Calculated properties

| formula | space group | measured | method | polycrystalline longitudinal elastic wave velocity v_l [km s⁻¹] | shear sound speed (polycrystalline) [km s⁻¹] | Debye temperature from elastic constants [K] |
|---|---|---|---|---|---|---|
| Cd2HgZnS4 | Amm2 | - | DFT-PBEsol | 4.066 | 1.895 | 221.8 |
| diamond cubic Si | Fd-3m | longitudinal speed of sound 9.1 km/s, transverse speed of sound 5420 m/s, or 5.42 km/s (average value), Debye temperature 625 K (diamond, mean value) | PET-OMat-S (machine-learned potential) | 8.531 | 5.116 | 616.5 |
| AlN | Fm-3m | AlN (P63mc): longitudinal speed of sound 11350 m/s, transverse speed of sound 6.27 km/s (ceramic, hot pressed, 1% porosity); AlN (wurtzite, P63mc): Debye temperature 1150 K | RPBE | 11.41 | 7.207 | 1154 |
| Zr4Ni3PdSn4 | P-43m | - | DFT-r2SCAN | 5.407 | 3.082 | 377.9 |